Simulation summary

ordered Ga0.25In0.75Sb (No. 38), V(Sb)× (next to 2 Ga and 2 In), 32-atom cell, from the pure elements
functional: PET-OMAD-S+D3(BJ) (machine-learned potential)
defect formation energy: 2.48 eV

ZrSnS4 (C2/m), sheet, 3 layers
functional: PBE+D3(BJ)
average nearest-neighbor distance: 2.555 Å
thickness between the outermost atoms: 14.57 Å
mean spacing of neighbouring layers: 5.808 Å

SnGeBi4Te8 (C2/m), sheet, 1 layer
functional: rVV10
IP: 5.17 eV

Si2CGe (No. 156), (11-20) slab, 6.9 Å film
functional: PBE
IP: 4.41 eV

CoNi2Si4Ge2 (No. 44)
functional: PBE
mean density of states in a window of roughly ±0.4 eV centred on EF: 0.259 states/eV per atom
excess enthalpy over a mechanical mixture of Immm CoNi2Si6 and Immm CoNi2Ge6: 34.15 meV per atom

Pt-Ni-Cu compound Pt2Ni3Cu (No. 10), (001) slab, 18.7 Å film
functional: PET-OMat-S (machine-learned potential)
surface energy per unit area: 1.52 J m⁻²

NiBNBi (P4/nmm), sheet, 1 layer
functional: LDA
electron work function: 3.68 eV

Ir-Cu-Al compound IrCuAl3 (No. 156), (11-20) slab, 8.4 Å film
functional: revPBE
mean density of states in a window of roughly ±0.2 eV centred on EF: 0.375 states/eV per atom